First-principles data

Task: estimate the r2SCAN ΔSCF on r2SCAN+rVV10 geometries result for a C atom (in CH3; bonded to 3 H, and to Al of the surface) of the adsorbed product of the step AlMe3 → AlMe2* + Me* on bare Al(111) (coverage 0.91 per nm²) (remark: not checked against measurements; the product may have lower forms).
Answer: core-level C 1s binding-energy shift (relative to C bonded to 3 H and Al in gaseous AlMe3, after adding the adsorbate-free surface's work function) -2.29 eV, initial-state part of the C 1s shift (relative to C bonded to 3 H and Al in gaseous AlMe3, after adding the adsorbate-free surface's work function) 0.28 eV and final-state (screening) part of the C 1s shift (relative to C bonded to 3 H and Al in gaseous AlMe3, after adding the adsorbate-free surface's work function) -2.57 eV

Task: estimate the HSE06 hybrid DFT result for a lanthanum–yttrium defect pair (La_Hf–Y_Hf) in HfZrO4 in Pc (polar orthorhombic phase, Hf and Zr in alternate (001) planes, charge -1, spin 1/2, about C1 symmetry, nucleus: Hf with 7 O at 2.05 to 2.19 Å, 3.12 Å from the atom with the most spin) (remark: this charge is never the stable one).
Answer: net spin on the atom (in its Voronoi cell) -0.006 electrons and net d spin on the atom (in its PAW sphere) -0.005 electrons